## Au2Al2SSe3 in C2, No. 5
r2SCAN results
mean distance from the Au site to its 4 nearest neighbours: 2.700 Å

## Au2Ga2P2SbAs in P2
r2SCAN results
mean distance from the Au site to its 4 nearest neighbours: 2.521 Å

## Au2GeSe3 in Cc
r2SCAN results
mean distance from the Au site to its 4 nearest neighbours: 2.679 Å

## Au2HgSnSeTe3 in Cm
PBEsol results
mean distance from the Au site to its 4 nearest neighbours: 2.665 Å

## Au2ZnSnSTe3 in Cm, No. 8
r2SCAN results
mean distance from the Au site to its 4 nearest neighbours: 2.674 Å

## Au2CdSiSe3Te in Cm, No. 8
HSE06 results
mean distance from the Au site to its 4 nearest neighbours: 2.689 Å

## Au2Ga2Se3Te in C2
HSE06 results
mean distance from the Au site to its 4 nearest neighbours: 2.736 Å

## AuCdI3 in C2/m, No. 12
rVV10 results
mean distance from the Au site to its 4 nearest neighbours: 2.810 Å

## AuAl2S3I in Cm, No. 8
r2SCAN results
mean distance from the Au site to its 4 nearest neighbours: 2.616 Å